Calculated properties

Hg4P6N12O (I-43m); LDA; bulk elastic modulus: 179 GPa
ZrCo3Al2 (P4/mmm); r²SCAN; bulk elastic modulus: 180 GPa